YZrF6 (space group Fm-3m), cell parameters taken from ScZrF6
functional: r²SCAN
lowest zone-center optical phonon frequency (negative if imaginary): -116.7 1/cm

KIn3As2Te2 (space group P-4m2)
functional: r²SCAN
lowest zone-center optical phonon frequency (negative if imaginary): 16.72 1/cm

YTl2BiSe3S (space group Pm)
functional: GGA-PBEsol
remark: doubtful
total (electronic + ionic) dielectric constant: 43

SrZnC2O6 (space group R-3), +1.5% biaxial strain in the (10-10) plane, other dimensions held
functional: GGA-PBEsol
lowest zone-center optical phonon frequency (negative if imaginary): 90.35 1/cm
mean high-frequency relative permittivity: 3.027
directionally averaged long-wavelength refractive index: 1.740

MgTaIrZn (space group F-43m)
functional: r2SCAN+rVV10
average volume per atom: 15 Å³ per atom

MoPt3 (space group P4/mmm)
functional: LDA
formation energy from the elements: -0.3 eV per atom

MgPtCuIn (space group F-43m)
functional: GGA-PBEsol
remark: without LO-TO splitting
highest-frequency Γ mode without LO–TO splitting: 258 1/cm

CaNi2InZn2 (space group P-3m1)
functional: WC
DOS within ~0.2 eV of EF: 0.422 states/eV per atom